Computed values

According to r2SCAN ΔSCF on r2SCAN+rVV10 geometries, a C atom (bonded to 3 H and Al; one of 2 alike) of intact adsorbed AlHMe2 on amorphous SiO2 surface with OH at an areal density of 4.1 nm⁻² (areal coverage of 0.69 per square nanometer) (remark: its lab check passed, but had no case like this; one small patch, and a learned potential made the glass; the surface is metastable, as it has a lower form; at best metastable, as a reacted form is lower) has a BE(C 1s) relative to E_vac of the surface prior to adsorption (single-line experimental calibration) of 288.35 eV.